DFT results

Task: estimate the r²SCAN, with independent particles result for ScCo (space group Pm-3m).
Answer: film's extinction coefficient k at 193 nm 2.00 and film's refractive index n at 193 nm 0.86

Task: estimate the r2SCAN result for ZnBeGe2N4 (space group I-4).
Answer: net magnetic moment 0.0 μB/atom

Task: estimate the r²SCAN+rVV10 result for the (1 1 0) surface of X2-Sc2SiO5.
Answer: surface energy 1.3 J/m2

Q: What does r²SCAN+U give for scheelite-type TbCrO4?
A: The density is 6.43 g/cm³ and the energy above competing phases is 10 meV/atom.